{"compound": "gaseous Pt(CO)3(CNMe)", "system": "name: tricarbonyl(methyl isocyanide)platinum", "method": "ωB97M-V//ωB97X-D3(BJ)", "C 2p share of the extra electron's orbital in the fragmented anion [%]": 62, "O 2p share of the extra electron's orbital in the fragmented anion [%]": 24, "share of the extra electron's orbital in the fragmented anion that lies outside the free atoms' occupied shells [%]": 14, "root-mean-square radius of the extra electron's orbital in the fragmented anion [Å]": 2.4}